Compound	Space group	Case	Method	Remark	Result
(110)-oriented intermetallic Mg2Zn3Ga4 surface	Fmmm	4.4 Å slab	hybrid DFT (HSE06)	doubtful: the cells may differ in a second way, such as a distortion that only some of them made, so their differences needn't come from the stated change	N(E) within ~0.2 eV of E_F 0.216 states/eV per atom
ordered Sn0.5Ge2.5C	Pmm2	-	DFT-PBEsol	doubtful	N(E) within ~0.4 eV of E_F 0.275 states/eV per atom
(110)-oriented intermetallic RhNi3Al4 surface	P4/mmm	6.1 Å slab	hybrid DFT (HSE06)	doubtful: the k-mesh, or the interpolation on it, may be too coarse	electron work function 4.9 eV
TaRhP (tantalum rhodium phosphide)	P31m	neutral interstitial carbon, 27 atoms per supercell, pure elements as reference	TM	doubtful: it includes the strain energy of another functional's geometry	formation energy E_f 1.8 eV